First-principles data

| compound | symmetry | theory | result | measured |
|---|---|---|---|---|
| mercuric sulfate (HgSO₄) | #31 | HSE | high-frequency dielectric constant 3.21; wavenumber of the lowest optical phonon at the Γ point 34 cm^-1; highest zone-centre phonon wavenumber with the longitudinal-optical (LO) correction 1232 cm^-1 | - |
| GeLi₂O₆Te | #146 | r²SCAN | high-frequency dielectric constant 3.32; lowest optical phonon frequency 170 cm^-1; highest zone-centre phonon wavenumber with the longitudinal-optical (LO) correction 758 cm^-1; vibrational frequency of lithium moving in phase with its own copies 335 cm^-1 | - |
| TlAlF4 | I4/mcm | r²SCAN | high-frequency dielectric constant 2.74; wavenumber of the lowest optical phonon at the Γ point -55 cm^-1; highest zone-centre phonon wavenumber with the longitudinal-optical (LO) correction 758 cm^-1 | - |
| Ra2PbF6 | Immm | r²SCAN | high-frequency dielectric constant 2.56; wavenumber of the lowest optical phonon at the Γ point -46 cm^-1; highest zone-centre phonon wavenumber with the longitudinal-optical (LO) correction 320 cm^-1 | - |
| Ba₂F₇Sc | #71 | r²SCAN | high-frequency dielectric constant 2.61; lowest optical phonon frequency 84 cm^-1; phonon ω_max 457 cm^-1 | - |
| F₂O₆V₂Zr | #164 | r²SCAN | high-frequency dielectric constant 3.67 | - |
| RbNaZn2P2 | Pmma | r²SCAN | high-frequency dielectric constant 7.33 | - |
| RbNbOCl4 | C2 | r²SCAN | high-frequency dielectric constant 3.38 | - |
| Cs₂HfLi₂Te₄ | #12 | r²SCAN | high-frequency dielectric constant 6.43; lowest optical phonon frequency 43 cm^-1; highest zone-centre phonon wavenumber with the longitudinal-optical (LO) correction 359 cm^-1; refractive index for light polarised along the slowest principal axis 2.81; largest principal component of the Born dynamical charge on hafnium 8.00 e | - |
| BF₂KO | #14 | r²SCAN | high-frequency dielectric constant 2.03 | - |
| AgGaGeSe₄ | #82 | r²SCAN | high-frequency dielectric constant 7.26 | - |
| As₂Au₃Rb₃ | #166 | r²SCAN | high-frequency dielectric constant 7.32 | - |
| defect chalcopyrite zinc thiogallate | - | r²SCAN | high-frequency dielectric constant 5.51; wavenumber of the lowest optical phonon at the Γ point 110 cm^-1; highest zone-centre phonon wavenumber with the longitudinal-optical (LO) correction 395 cm^-1; average frequency of the IR-active modes 215 cm^-1 | - |
| AlTaO4 | P-421m | r²SCAN | high-frequency dielectric constant 4.33; wavenumber of the lowest optical phonon at the Γ point 129 cm^-1; highest zone-centre phonon wavenumber with the longitudinal-optical (LO) correction 894 cm^-1; average frequency of the IR-active modes 190 cm^-1 | - |
| Li₂Pb₂Te₃ | #166 | r²SCAN | high-frequency dielectric constant 12.53; wavenumber of the lowest optical phonon at the Γ point 23 cm^-1; highest zone-centre phonon wavenumber with the longitudinal-optical (LO) correction 340 cm^-1; average frequency of the IR-active modes 29 cm^-1 | - |
| rutile-type zirconia | - | GGA-PBEsol | high-frequency dielectric constant 5.15; wavenumber of the lowest optical phonon at the Γ point 113 cm^-1; highest zone-centre phonon wavenumber with the longitudinal-optical (LO) correction 767 cm^-1; largest principal component of the Born dynamical charge on zirconium 6.51 e; refractive index for light polarised along the slowest principal axis 2.36 | ZrO2 (phase not stated): electronic permittivity = 4.8 (from refractive index squared) |
| Cl₂Pt₂Te | #72 | r²SCAN | high-frequency dielectric constant 7.51 | - |
| KNa₂O₄P | #11 | r²SCAN | high-frequency dielectric constant 2.31 | - |
| MgS₂Zr | #194 | r²SCAN | high-frequency dielectric constant 12.82; wavenumber of the lowest optical phonon at the Γ point 84 cm^-1; highest zone-centre phonon wavenumber with the longitudinal-optical (LO) correction 421 cm^-1 | - |
| BiInLi₂S₄ | #13 | r²SCAN | high-frequency dielectric constant 9.19; lowest optical phonon frequency 50 cm^-1; highest zone-centre phonon wavenumber with the longitudinal-optical (LO) correction 328 cm^-1; refractive index for light polarised along the slowest principal axis 3.17; average Born effective charge of In 4.91 e | - |
| AsFr₂I₆Na | #225 | r²SCAN | high-frequency dielectric constant 4.60 | - |
| Rb4K6Tl5Cl15 | P4/mmm | r²SCAN | high-frequency dielectric constant 3.22 | - |
| sodium tetrafluoroborate (NaBF₄) | #88 | r²SCAN | high-frequency dielectric constant 1.82; lowest optical phonon frequency 102 cm^-1; highest zone-centre phonon wavenumber with the longitudinal-optical (LO) correction 1174 cm^-1; vibrational frequency of sodium moving in phase with its own copies 154 cm^-1 | - |
| SiP2O7 | P63/m | r²SCAN | high-frequency dielectric constant 2.51; lowest optical phonon frequency 96 cm^-1; highest zone-centre phonon wavenumber with the longitudinal-optical (LO) correction 1292 cm^-1; Pekar factor 1/ε∞ − 1/ε_0 0.226 | - |